* cubic ZrTiZn2 (space group #225): r2SCAN, for the best-conducting or the mean polarisation (remark: above a zero of ε1 at 0.14 eV that is too damped to count) ħω_p of the lowest plasmon (most conductive polarisation or polarisation average) 15.21 eV
* rhombohedral LaMg2Ni9 (space group #166): r2SCAN, Reuss's bound at 300 K Reuss bulk modulus KR at 300 K (r2SCAN) 131.1 GPa
* Pd5Se4 (space group I4/m): r2SCAN meta-GGA E_f -0.26 eV per atom
* hexagonal Sr3Co(CN)3 (space group #176), temperature: 300, mass of: Sr, mass: 137.3: Boltzmann equation in r2SCAN, with Sr's mass set to 137.3 relative coherence contribution to the lattice thermal conductivity at 300 K (BTE, r2SCAN, one element's mass changed) 10.00 %, relative weight of four-phonon processes in the scattering of heat-conducting phonons at 300 K after changing the mass of one atomic species (r2SCAN Boltzmann transport) 28.0 %, phonon mean free path at 50% cumulative lattice thermal conductivity at 300 K (BTE, r2SCAN, one element's mass changed) 20.3 nm, lattice thermal conductivity along the a axis at 300 K from the Boltzmann transport equation in r2SCAN with the atomic mass of one element changed 1.59 W m⁻¹ K⁻¹, phonon thermal conductivity along the b axis at T = 300 K from r²SCAN Boltzmann transport calculations with the mass of one atomic species modified 1.59 W m⁻¹ K⁻¹, lattice thermal conductivity along the c axis at 300 K (BTE, r2SCAN, one element's mass modified) 3.11 W m⁻¹ K⁻¹
* GdInO3 (space group Pnma): r2SCAN, with HSE06's ε∞ maximum zone-center phonon frequency with LO-TO splitting 648 cm⁻¹, birefringence Δn at zero frequency 1.88
* trigonal HfTi2N3 (space group #164), double counting: following, bands: r2scan, kelvin: 600, wavelength: 5000: r2SCAN+DMFT at 600 K with no U on the anions, paramagnetic, from the conductivity under 0.5 eV DMFT plasma frequency from the optical conductivity below 0.5 eV 7.11 eV
* tetragonal BiOBr (space group P4/nmm): rev-vdW-DF2 mass density 7.94 g/cc, signed distance to the hull of all other phases (positive above) -89 meV/atom; vs experiment: density = 8.082 g/cm³ (tetragonal, E0_1 type)
* orthorhombic Pd5Al2 (space group #66): r2SCAN meta-GGA mass density 9.43 g/cc, signed distance to the hull of all other phases (positive above) 52 meV/atom, cohesive energy per atom 4.63 eV per atom, DOS at the Fermi level 0.27 per eV per atom
* Al2TeS2 (space group I41md), (101) surface: r2SCAN meta-GGA (remark: may be polar) surface energy σ 0.74 J m⁻²
* orthorhombic Nb3B4 (space group #71), (017) facet: r2SCAN meta-GGA surface energy σ 3.09 J m⁻²
* Ba2Ge3O8 (space group P21/c): r2SCAN0, of the electrons alone, at long wavelengths optical birefringence 0.035, refraction index 1.658
* tetragonal Th2Pd (space group #140): r2SCAN meta-GGA minimum over directions of the r2SCAN phonon-limited resistivity ρ at 300 K 49.77 micro-ohm cm